Calculated properties

## the gas-phase dissociative ionization e⁻ + AlF2Cl → AlF2⁺ + Cl + 2 e⁻
r2SCAN-D4//ωB97X-D3(BJ) results
remark: not checked against measurements
thermochemical threshold energy at 0 K: 13.70 eV

## gas-phase dissociative ionization e⁻ + MeNHNH2 → NH2NHCH2 + H⁺ + 2 e⁻, parent molecule: methylhydrazine
B2GP-PLYP-D3(BJ)//ωB97X-D3(BJ) results
remark: this method's mean absolute error is over its lab check's limit
thermochemical threshold energy at 0 K: 17.41 eV

## gas-phase dissociative electron attachment e⁻ + AsMe3 → AsMe2⁻ + CH3
CCSD(T)//ωB97X-D3(BJ) results
remark: not checked against measurements
thermochemical threshold energy at 0 K: 2.04 eV

## IrO$_{2}$Br⁻ formation by electron attachment to gas-phase IrO$_{2}$Br$_{2}$ with loss of a neutral bromine atom
ωB97M-V//ωB97X-D3(BJ) results
remark: not checked against measurements
thermochemical threshold energy at 0 K: -1.94 eV

## the gas-phase ion-pair formation e⁻ + PhNMe2 → C8H10N⁺ (SMILES [CH2]N(C)c1ccccc1) + H⁻ + e⁻, parent molecule: N,N-dimethylaniline
r2SCAN-D4//ωB97X-D3(BJ) results
remark: not checked against measurements
thermochemical threshold energy at 0 K: 8.73 eV

## gas-phase ion-pair formation e⁻ + MgMe → Mg⁺ + CH3⁻ + e⁻
r2SCAN-D4//ωB97X-D3(BJ) results
remark: not checked against measurements
thermochemical threshold energy at 0 K: 8.65 eV

## the gas-phase dissociative ionization e⁻ + ZrBr2 → ZrBr + Br⁺ + 2 e⁻
PBE0-D3(BJ)//ωB97X-D3(BJ) results
remark: not checked against measurements; a ground state's spin is unsure
thermochemical threshold energy at 0 K: 16.37 eV

## the gas-phase dissociative ionization e⁻ + Rh(cod) → Rh⁺ + cod + 2 e⁻, cod: 1,5-cyclooctadiene
PBE0-D3(BJ)//ωB97X-D3(BJ) results
remark: not checked against measurements; an atom's spin-orbit lowering may be too small
thermochemical threshold energy at 0 K: 10.35 eV

## the gas-phase dissociative ionization e⁻ + IrF6 → IrF5 + F⁺ + 2 e⁻
PBE0-D3(BJ)//ωB97X-D3(BJ) results
remark: not checked against measurements; includes a large, rough spin-orbit shift
thermochemical threshold energy at 0 K: 20.51 eV

## gas-phase dissociative electron attachment e⁻ + Hguan → CH3CHNHC(N(CH3)2)NCH(CH3)2⁻ + CH3, parent molecule: N,N'-diisopropyl-N'',N''-dimethylguanidine
r2SCAN-D4//ωB97X-D3(BJ) results
remark: not checked against measurements
thermochemical threshold energy at 0 K: 2.99 eV

## ion-pair production in the gas phase (e + ZrCl$_{4}$(C$_{2}$H$_{4}$) → ZrCl$_{3}$(C$_{2}$H$_{4}$)⁺ + Cl⁻ + e)
PBE0-D3(BJ)//ωB97X-D3(BJ) results
remark: not checked against measurements
thermochemical threshold energy at 0 K: 7.63 eV

## gas-phase dissociative ionization e⁻ + AlH(SiMe3) → AlH⁺ + SiMe3 + 2 e⁻
B2GP-PLYP-D3(BJ)//ωB97X-D3(BJ) results
remark: not checked against measurements
thermochemical threshold energy at 0 K: 9.64 eV